compound; space group; system; method; remark; result
amorphous indium gallium zinc oxide with an atomic ratio of In:Ga:Zn = 1:1:2; -; "O atom (bonded to 1 In, 1 Ga and 1 Zn; 3.44 Å from the defect) at interstitial H (charge +1; as a hydroxyl; nearest metals Ga at 2.4 Å, Ga at 2.6 Å, In at 2.8 Å, Zn at 3.1 Å and In at 3.3 Å)"; r²SCAN; "such values missed their lab check; a learned potential made the glass"; "¹⁷O quadrupole coupling constant (C_Q) 4.07 MHz; asymmetry parameter η of the electric field gradient tensor 0.80"
CH3CH(CH3)NCCH3* on Al-terminated θ-CuAl2(001); -; -; rev-vdW-DF2; this method missed its lab check; ΔEf (vs. CH4(g), NH3(g), H2(g)) 3.23 eV
bare 2×1-reconstructed diamond(100), dimers symmetric, following hydrogen adsorption to 4.0 × 10¹⁴ cm⁻²; -; 1.01 nm² cell; RPBE//r2SCAN+rVV10; "r2SCAN+rVV10 missed its lab check on level shifts; r2SCAN+rVV10's magnetism here may be an artefact"; ΔV_vac relative to the unmodified surface, referenced to the bulk-like potential in the slab interior -0.76 eV
amorphous In-Ga-Zn oxide (In:Ga:Zn = 5:1:3); -; O atom (bonded to 1 In and 3 Zn at 1.90 to 2.21 Å), defect-free, quenched sample 1; r²SCAN; "such values missed their lab check; a learned potential made the glass"; "¹⁷O quadrupole coupling constant (C_Q) -2.51 MHz; asymmetry parameter η of the electric field gradient tensor 0.88"
a free-standing (011) film of 8 cation layers cut from polar orthorhombic (Pca21) ZrO2; -; polar axis c, with 1 × (O replaced by 2 Cl) on each face per 38 Å² cell, faces named by its polarization as cut; PBEsol on r2SCAN+rVV10 geometries; not checked against measurements; energy of the parent bulk crystal relative to the bulk monoclinic (P21/c) phase 52.3 meV per cation
a-InGaZnO4; -; Ga atom (bonded to 5 O at 1.85 to 2.19 Å), defect-free, quenched sample 1; LAK on r2SCAN geometries; "such values missed their lab check; a learned potential made the glass"; NQCC C_Q for Ga-71 -9.0 MHz
Cr in place of Al at the 180° domain wall on (21-30) in wurtzite AlN; -; an IDB* with a kink every 2½ cells, whose step moves those kinks, charge 0, one defect per 82 Å² of wall; r2SCAN+rVV10; not checked against measurements; "easier-direction activation barrier for a domain-wall step across the defect 0.830 eV; activation energy of the single wall step that crosses the defect, taken in the harder direction 0.838 eV; overall activation energy for the domain wall to cross the defect, easier direction 1.254 eV; overall migration barrier of the domain wall past the defect in the harder direction 1.298 eV; domain-wall motion barrier without the defect, for the same wall area 1.025 eV"
O2_S in free-standing monolayer 1T-SnS2; -; -; dielectric-dependent range-separated hybrid r2SCAN; such values missed their lab check; "trap level Et − Ev (2+/0) 1.01 eV; trap depth Ec − Et (2+/0) 2.57 eV; position of the +2/0 defect transition level relative to E_vac -7.01 eV"
Ru2Si; Pnma, orthorhombic; free-standing 0.43 nm diameter [100] nanowire, 6 atoms per repeat, as Ru4Si2; RPBE on rescaled r2SCAN geometries; -; N(EF) 0.887 states/(eV atom)
reaction [Pt(H2O)4]²⁺ ⇌ [Pt(OH)(H2O)3]⁺ + H⁺ in aqueous solution; -; -; r2SCAN-D4/SMD//B3LYP-D4 with no outer waters and a literature proton hydration energy; "the same calculation in ωB97M-V/SMD missed its lab check; the method's mean absolute error on like measurements is 4.0 log units"; acid ionization constant (pK_a) at 25 °C -3.0
N2H4 on Mo(110) with 7.1 preadsorbed F atoms per nm²; -; 1.12 nm² cell; rev-vdW-DF2; the layer rearranges into a higher form than its reference, and a lower one may exist; "shortest adsorbate-to-substrate N–Mo bond distance 2.27 Å; N-H bond length of the adsorbed species 1.03 Å; d(N–N) in the adsorbate 1.47 Å"
the reaction SiH4* → SiH3* + H* on Si-terminated TaSi2(10-12); -; -; RPBE//rev-vdW-DF2; not checked against measurements; surface reaction energy ΔE, each adsorbate in its own cell -0.39 eV